Computed values

Sc:ZrO2 in the antipolar Pbca phase, 6.25 cation% Sc, with compensating V_O on 1.56% of O sites, polar-phase (001) in-plane lattice, ε∥ = 0%, this phase in its lowest-energy epitaxial orientation, single quasirandom Zr30Sc2O63 supercell by r2SCAN+rVV10 => mean atomic charge of Sc from Bader analysis 2.11 e, mean atomic charge of Zr from Bader analysis 2.69 e, mean atomic charge of O from Bader analysis -1.35 e